DFT results

GaPdSr (#189); HSE06; theoretical E_g 0.0 eV